{"formula": "Y3Au7Ga4 intermetallic", "sg": "P-1", "case": "neutral Y vacancy (VY) (site 2 of 2), vs. pure elements, 28 atoms/cell", "xc": "MS0", "remark": "doubtful: it includes the strain energy of another functional's geometry", "defect formation enthalpy ΔHf [eV]": 3.88}
{"formula": "Co3CuAl2 intermetallic", "sg": "P4mm", "case": "neutral Cu vacancy (VCu), vs. pure elements, 24 atoms/cell", "xc": "DFT-r2SCAN", "remark": "doubtful: it includes the strain energy of another functional's geometry", "defect formation enthalpy ΔHf [eV]": 1.04}
{"formula": "antifluorite Li2S", "sg": "Fm-3m", "case": "neutral Li vacancy, 48-atom cell, S-rich", "xc": "DFT-r2SCAN", "defect formation enthalpy ΔHf [eV]": 1.39}
{"formula": "iridium nickel silicide (Ir3NiSi2)", "sg": "P-4m2", "case": "neutral Ni vacancy (VNi), vs. pure elements, 24 atoms/cell", "xc": "DFT-PBEsol", "defect formation enthalpy ΔHf [eV]": 1.75}
{"formula": "HfPd2Ag intermetallic", "sg": "P4/mmm", "case": "neutral Ag-on-Hf antisite defect (AgHf), vs. pure elements, 32 atoms/cell", "xc": "vdW-DF3-opt2", "remark": "doubtful: it includes the strain energy of another functional's geometry", "defect formation enthalpy ΔHf [eV]": 1.50}
{"formula": "tin tungsten molybdenum sulfide (Sn2WMoS8)", "sg": "P3m1", "case": "neutral S-on-Sn antisite defect (SSn) (site 1 of 2), vs. pure elements, 36 atoms/cell", "xc": "rVV10", "defect formation enthalpy ΔHf [eV]": 1.11}
{"formula": "Sc7As2Te2", "sg": "Imm2", "case": "neutral Te vacancy (VTe) (8-fold site), vs. pure elements, 33 atoms/cell", "xc": "BEEF-vdW", "remark": "doubtful: it includes the strain energy of another functional's geometry", "defect formation enthalpy ΔHf [eV]": 3.45}
{"formula": "La2YAg", "sg": "C2/m", "case": "neutral Ag interstitial, 32-atom cell, from the pure elements", "xc": "DFT-r2SCAN", "defect formation enthalpy ΔHf [eV]": 0.06}
{"formula": "Zr6PdSn2", "sg": "P31m", "case": "neutral Sn interstitial, 27-atom cell, from the pure elements", "xc": "LAK", "remark": "doubtful: it includes the strain energy of another functional's geometry", "defect formation enthalpy ΔHf [eV]": 2.57}
{"formula": "Ni2Au3CuSn6", "sg": "P-3m1", "case": "neutral Cu-on-Sn antisite (site 2 of 3), 36-atom cell, from the pure elements", "xc": "r²SCAN+rVV10+SOC", "remark": "doubtful: it includes the strain energy of another functional's geometry", "defect formation enthalpy ΔHf [eV]": 1.42}
{"formula": "SnSi6CGe6", "sg": "P1", "case": "neutral Ge vacancy (VGe) (site 2 of 6), vs. pure elements, 28 atoms/cell", "xc": "DFT-PBEsol", "remark": "doubtful: it relaxed to a cell whose proportions differ from the given one's by over 8%", "defect formation enthalpy ΔHf [eV]": 2.56}
{"formula": "NaNpCO5", "sg": "Pmn21", "case": "neutral O vacancy (VO) (site 3 of 4), vs. pure elements, 32 atoms/cell", "xc": "MS1", "remark": "doubtful: it includes the strain energy of another functional's geometry", "defect formation enthalpy ΔHf [eV]": 5.75}
{"formula": "Mg3Y3PdGa2 intermetallic", "sg": "P31m", "case": "neutral Mg-on-Ga antisite defect (MgGa), vs. pure elements, 27 atoms/cell", "xc": "OFR2", "remark": "doubtful: it includes the strain energy of another functional's geometry", "defect formation enthalpy ΔHf [eV]": 1.81}
{"formula": "In2SiO5", "sg": "P-1", "case": "neutral O vacancy (VO) (site 9 of 10), vs. pure elements, 32 atoms/cell", "xc": "SevenNet-0 (machine-learned potential)", "defect formation enthalpy ΔHf [eV]": 5.29}
{"formula": "AgSnBi intermetallic", "sg": "R-3m", "case": "neutral Ag-on-Sn antisite defect (AgSn), vs. pure elements, 24 atoms/cell", "xc": "DFT-PBEsol", "defect formation enthalpy ΔHf [eV]": 0.45}
{"formula": "Mg2RuSn", "sg": "P63/mmc", "case": "neutral Mg-on-Ru antisite, 32-atom cell, from the pure elements", "xc": "DFT-r2SCAN", "defect formation enthalpy ΔHf [eV]": 0.77}
{"formula": "MnCoPd6 intermetallic", "sg": "P4/mmm", "case": "neutral Pd vacancy (VPd) (next to 4 Mn and 8 Pd), vs. pure elements, 32 atoms/cell", "xc": "DFT-r2SCAN", "defect formation enthalpy ΔHf [eV]": 1.54}
{"formula": "ScTeS", "sg": "Cmcm", "case": "neutral Sc vacancy (VSc), vs. pure elements, 36 atoms/cell", "xc": "DFT-r2SCAN", "remark": "doubtful", "defect formation enthalpy ΔHf [eV]": 4.15}
{"formula": "V2CuAl intermetallic", "sg": "P4/mmm", "case": "neutral Al-on-vanadium antisite defect (Al_{V}), vs. pure elements, 32 atoms/cell", "xc": "DFT-PBEsol", "defect formation enthalpy ΔHf [eV]": -0.07}
{"formula": "Sn2Ge3Se2Te3", "sg": "R3m", "case": "neutral Se-on-Te antisite defect (SeTe) (next to 3 Ge), vs. pure elements, 40 atoms/cell", "xc": "DFT-r2SCAN", "defect formation enthalpy ΔHf [eV]": -0.25}
{"formula": "Sc2In3GaN6", "sg": "P3m1", "case": "neutral Ga-on-In antisite (site 1 of 3), 36-atom cell, from the pure elements", "xc": "DFT-HSE06", "defect formation enthalpy ΔHf [eV]": -0.36}
{"formula": "palladium nickel silicide (Pd3NiSi4)", "sg": "Pm", "case": "neutral Si-on-Pd antisite defect (SiPd) (site 3 of 3), vs. pure elements, 32 atoms/cell", "xc": "AM05", "remark": "doubtful: it includes the strain energy of another functional's geometry", "defect formation enthalpy ΔHf [eV]": 2.53}
{"formula": "strontium tantalum oxide (Sr2Ta5O9)", "sg": "P4/mmm", "case": "neutral Ar in an interstitial position (Ar_{i}), vs. pure elements, 32 atoms/cell", "xc": "SevenNet-l3i5 (machine-learned potential)", "defect formation enthalpy ΔHf [eV]": 1.79}
{"formula": "potassium palladium hydride (KPdH)", "sg": "Cmcm", "case": "neutral Pd vacancy (VPd), vs. pure elements, 36 atoms/cell", "xc": "DFT-r2SCAN", "defect formation enthalpy ΔHf [eV]": 0.43}